formula	symmetry	theory	electron occupation of the 6d subshell per americium atom	occupied Am 6d band center relative to the Fermi level [eV]	electron occupation of the 5f subshell per americium atom	occupied Am 5f band center relative to the Fermi level [eV]	electron occupation of the 3d subshell per zinc atom	occupied Zn 3d band center relative to the Fermi level [eV]
AmZnPO	No. 166	DFT (r2SCAN)	1.5	-4.50	6.3	-0.93	10	-7.40